Simulation summary

At the SOGGA level, neutral Al on the Ge site in tetragonal AlGe<sub>2</sub>Ni<sub>9</sub> in P4/mmm, tetragonal (supercell of 48 atoms) shows a density of states within about 0.4 eV of the Fermi level of 0.937 states/eV per atom, a net spin moment of the cell of 0.022 μB and a largest spin moment on one atom of 0.001 μB.
At the r2SCAN+SOC level, orthorhombic CaGaSiSr in Amm2, orthorhombic shows a density of states within about 0.4 eV of the Fermi level of 0.355 states/eV per atom.
At the DFT (PBEsol) level, substitutional Cu on the Ag site in hexagonal Ag<sub>2</sub>S<sub>6</sub>TeV<sub>3</sub> in P-62m, hexagonal (site fraction 1/6) shows a density of states within about 0.4 eV of the Fermi level of 0.439 states/eV per atom.
At the HISS level, hexagonal AuBaCu in P-6m2, hexagonal (remark: doubtful) shows a density of states within about 0.4 eV of the Fermi level of 0.318 states/eV per atom.
At the r2SCAN meta-GGA level, orthorhombic BaCu<sub>2</sub>EuGa<sub>4</sub> in Amm2, orthorhombic shows a density of states within about 0.4 eV of the Fermi level of 0.929 states/eV per atom, a spin polarisation near the Fermi level of 56.21 %, a shear modulus (Hill average) of 25.80 GPa, a Young's modulus (Hill average) of 66.91 GPa, a highest zone-centre vibration of the computed cell of 222.6 cm⁻¹ and a largest spin moment on one atom of 6.928 μB.
According to AM05, a neutral In vacancy (site 3 of 3) in Au4In7Bi in P-43m (24-atom cell) has a density of states within about 0.4 eV of the Fermi level of 0.357 states/eV per atom.
At the DFT (PBEsol) level, Ti substituting for Cr (site 2 of 3) in Cr2Se3 in P-31c (1 in 16) shows a density of states within about 0.4 eV of the Fermi level of 0.387 states/eV per atom, a spin polarisation near the Fermi level of 58.16 %, a net spin moment of the cell of 45.69 μB and a largest spin moment on one atom of 2.974 μB.
According to MS0, trigonal Ba<sub>3</sub>Fe<sub>2</sub>LaO<sub>9</sub> in P-3m1, trigonal has a density of states within about 0.4 eV of the Fermi level of 0.288 states/eV per atom, a spin polarisation near the Fermi level of -92.93 % and a largest spin moment on one atom of 1.990 μB.
According to r2SCAN+SOC, substitutional Fe on the Pt site in tetragonal Nb<sub>2</sub>PtTi in P4<sub>2</sub>/mmc, tetragonal (site fraction 1/8) has a density of states within about 0.4 eV of the Fermi level of 0.772 states/eV per atom.
At the DFT (PBEsol) level, neutral Au on the Zr site in tetragonal AgAuHfZr in P4mm, tetragonal (supercell of 32 atoms) shows a density of states within about 0.4 eV of the Fermi level of 0.568 states/eV per atom.
According to DFT (PBEsol), monoclinic Ge<sub>4</sub>Ti<sub>3</sub>Zr<sub>2</sub> in P2<sub>1</sub>/c, monoclinic has a density of states within about 0.4 eV of the Fermi level of 0.613 states/eV per atom.
According to DFT (PBEsol), the neutral H interstitial in tetragonal B<sub>4</sub>Ir<sub>4</sub>La in P4<sub>2</sub>/n, tetragonal (supercell of 36 atoms) has a density of states within about 0.4 eV of the Fermi level of 0.317 states/eV per atom.
According to HSE12s, a neutral Ni-site vacancy in trigonal Co<sub>2</sub>NiSi<sub>5</sub>Ti in P3m1, trigonal (supercell of 36 atoms) has a density of states within about 0.4 eV of the Fermi level of 0.282 states/eV per atom.
According to DFT-LDA, substitutional Sb on the Se site (site 2 of 2) in monoclinic PtSeTe in C2/m, monoclinic (site fraction 1/12) has a density of states within about 0.4 eV of the Fermi level of 0.341 states/eV per atom.
According to r2SCAN meta-GGA, substitutional Pt on the Ni site in cubic F<sub>6</sub>NaNiRb<sub>2</sub> in Fm-3m, cubic (site fraction 1/4) (remark: doubtful: two programs disagree under PBEsol) has a density of states within about 0.4 eV of the Fermi level of 0.145 states/eV per atom, a spin polarisation near the Fermi level of -77.00 %, a net spin moment of the cell of 8 μB and a largest spin moment on one atom of 2.095 μB.
At the HSE06 hybrid DFT level, a neutral P vacancy (site 2 of 2) in Ga5N2P2Sb in Cm (30-atom cell) shows a density of states within about 0.4 eV of the Fermi level of 0.127 states/eV per atom.